Computed values

r2SCAN meta-GGA predicts that L12 Pt3Sc has an avg. Bader charge (Sc) of 1.72 e and an avg. Bader charge (Pt) of -0.57 e.